{"compound": "Sn2OFBr", "space_group": "Cmme", "system": "(110) slab, 10.3 Å film", "method": "r²SCAN", "surface energy γ [J m⁻²]": 0.15}
{"compound": "Ag2TeI4", "space_group": "I4/m", "system": "(100) surface, 12.0 Å film", "method": "GGA-PBEsol", "surface energy γ [J m⁻²]": 0.22}
{"compound": "SrAgBi", "space_group": "P63mc", "system": "(11-20) slab, 4.9 Å film", "method": "HSE", "remark": "doubtful: it includes the strain energy of another functional's geometry", "surface energy γ [J m⁻²]": 0.65}
{"compound": "purple plague (AuAl2)", "space_group": "Fm-3m", "system": "(311) surface, 12.7 Å film", "method": "r²SCAN", "surface energy γ [J m⁻²]": 1.64}
{"compound": "Mn6Co5Ge", "space_group": "Cmmm", "system": "(010) slab, 18.1 Å film", "method": "r²SCAN", "surface energy γ [J m⁻²]": 2.48}
{"compound": "AuCu2Zn", "space_group": "Pmmm", "system": "(110) slab, 8.7 Å film", "method": "HSE", "remark": "doubtful: it includes the strain energy of another functional's geometry", "surface energy γ [J m⁻²]": 0.97}
{"compound": "Ca2AuGa", "space_group": "Amm2", "system": "(010) slab, 6.1 Å film", "method": "HISS", "remark": "doubtful: it includes the strain energy of another functional's geometry", "surface energy γ [J m⁻²]": 0.74}
{"compound": "NaO", "space_group": "Cmce", "system": "(110) slab, 10.7 Å film", "method": "PBEsol+D3", "remark": "doubtful: it includes the strain energy of another functional's geometry", "surface energy γ [J m⁻²]": 0.85}